The (010) facet of TaNbCu2Al2 in Amm2 was studied in r2SCAN meta-GGA, where its γ_surf equals 2.48 J m⁻².